Sc4MgIn3 in Pmma was studied in r2SCAN, where its density of states at the Fermi level equals 0.49 per eV per atom.

Within r2SCAN, YNiGe3 in Cmmm is found to have a C44 of 54.8 GPa, a C55 of 58.9 GPa and a C66 of 75.4 GPa.

ScTiPt6 in P4/mmm was studied in r2SCAN, where its ε_1 at 633 nm equals 19 and its imaginary permittivity ε″ at 633 nm equals 33.

CuAl in I41/amd was studied in r2SCAN, where its interband contribution to ε_2 at 0.5 eV equals 18, its interband contribution to ε_2 at 0.75 eV equals 36, its interband contribution to ε_2 at 1 eV equals 61, its interband contribution to ε_2 at 1.25 eV equals 51, its interband contribution to ε_2 at 1.5 eV equals 31 and its interband contribution to ε_2 at 2 eV equals 14.

Within r2SCAN+rVV10, Bi2S2ICl in Pmm2 is found to have an energy above the hull (EAH) of 57 meV per atom, a cohesive energy (E_coh) of 2.94 eV per atom, a ρ of 5.69 g/cm3 and a SOC-corrected formation energy of -0.492 eV per atom.

Within r2SCAN, MgHfZn17 in R3m is found to have an interband contribution to ε_2 at 0.5 eV of 98, an interband contribution to ε_2 at 0.75 eV of 93, an interband contribution to ε_2 at 1 eV of 67, an interband contribution to ε_2 at 1.25 eV of 49, an interband contribution to ε_2 at 1.5 eV of 39 and an interband contribution to ε_2 at 2 eV of 37.

Within r2SCAN+rVV10, C5H8N4O in P21/c is found to have an energy above the hull (EAH) of 177 meV per atom, a cohesive energy (E_coh) of 4.60 eV per atom and a ρ of 1.40 g/cm3.

K2NaNbOF5 in I4mm was studied in r2SCAN shifted to the HSE06 gap, where its long-wavelength limit of the optical refractive index n_∞ equals 1.51, its high-frequency relative permittivity equals 2.28, its index of refraction at 589 nm equals 1.52, its long-wavelength refractive-index anisotropy equals 0.110, its birefringence (λ = 589 nm) equals 0.117 and its Abbe number V_d equals 63.

Li2Pb3HfS6 in C2/m was studied in r2SCAN shifted to the HSE06 gap, where its long-wavelength limit of the optical refractive index n_∞ equals 2.88, its high-frequency relative permittivity equals 8.30, its index of refraction at 589 nm equals 3.21, its long-wavelength refractive-index anisotropy equals 0.236, its birefringence (λ = 589 nm) equals 0.353 and its photon energy hν at the 1 per micron onset of direct absorption equals 2.51 eV.

Within r2SCAN, AuInAl in P4/nmm is found to have an ε_1 at 633 nm of -1.2 and an imaginary permittivity ε″ at 633 nm of 11.

TaRuRhZn in F-43m was studied in r2SCAN, where its density of states at the Fermi level equals 0.083 per eV per atom.

LaPdAuSn in P63mc was studied in r2SCAN, where its formation energy per atom equals -0.80 eV per atom.

YbSeO4 in Cmcm was studied in r2SCAN, where its free-carrier plasma frequency equals 0.87 eV, its RMS Fermi velocity equals 0.98 ×10⁵ m/s, its ρ·λ equals 142 ×10⁻¹⁶ Ω m², its ω_p,min equals 0.75 eV, its maximum Drude plasma frequency equals 1.03 eV and its resistivity–mean free path product along the best axis equals 98.7 ×10⁻¹⁶ Ω m².

Hf2Ag3In2 in C2/m was studied in r2SCAN, where its interband contribution to ε_2 at 0.5 eV equals 56, its interband contribution to ε_2 at 0.75 eV equals 48, its interband contribution to ε_2 at 1 eV equals 34, its interband contribution to ε_2 at 1.25 eV equals 30, its interband contribution to ε_2 at 1.5 eV equals 28 and its interband contribution to ε_2 at 2 eV equals 21.

K4U3NbO12 in Im-3m was studied in r2SCAN+U, where its cell volume per atom equals 15.2 Å3/atom.

The 99Ru Mössbauer spectrum of La3RuGa2 in Pnma was studied in r2SCAN, where its isomer shift (IS) at the Ru site relative to Ru metal equals -0.08 mm/s, its quadrupolar coupling constant at the Ru nucleus equals 1.08 mm/s, its EFG tensor eigenvalue V_zz for Ru equals 13.9 ×10²¹ V/m² and its EFG asymmetry parameter η at the Ru site equals 0.67.

Li2IBr in P3m1 was studied in r2SCAN+rVV10 shifted to the HSE06 gap, where its refractive index at 589 nm (E ⊥ c) equals 1.78 and its refractive index along the c axis at 589 nm equals 1.79.

K2U2PuSe6 in C2/m was studied in r2SCAN+rVV10 shifted to the HSE06 gap, where its n(589 nm) at 3° from the a axis equals 2.08, its principal refractive index at 589 nm (axis nearly normal to the ab plane) equals 2.33 and its refractive index n along [010] at λ = 589 nm equals 2.48.

Sr2Y2Cu2O7 in Ima2 was studied in r2SCAN+U, where its formation energy per atom equals -2.67 eV per atom.

Na2AmS3 in C2/m was studied in r2SCAN, where its formation energy per atom equals -1.53 eV per atom.

Ca3Ag3Au2 in P-62m was studied in r2SCAN, where its CIELAB lightness L* equals 86, its CIE 1976 a* coordinate equals -1, its b* value equals 7 and its metric chroma C*_ab equals 7.

NaTlSe in Pnma was studied in r2SCAN with spin–orbit coupling, where its valence-band spin splitting equals 0.00 meV, its k-linear spin-splitting coefficient of the valence band equals 0.00 eV Å, its conduction-band spin splitting equals 0.00 meV and its spin-splitting coefficient α_CB equals 0.00 eV Å.

Cu2PtS4 in Imma was studied in HSE06, where its calculated band gap equals 0.00 eV.

LaIrPN in P4/nmm was studied in r2SCAN (remark: metallic, and in good metals electrons carry most of the heat), where its bulk/shear modulus ratio equals 1.82, its longitudinal acoustic velocity equals 5.72 km s⁻¹, its shear sound velocity equals 3.22 km s⁻¹, its mean sound velocity v_m equals 3.58 km s⁻¹, its θ_D equals 424 K and its minimum lattice thermal conductivity equals 1.1 W m-1 K-1.